At the r²SCAN level, Ni-decorated Σ3 (111)[1-10] STGB of BCC Mo (1.45 solute atoms/nm²) (remark: this method missed its lab check) shows a solute segregation energy from its most stable site in bulk Mo to the most favourable segregation site (negative for exothermic segregation) of -1.59 eV.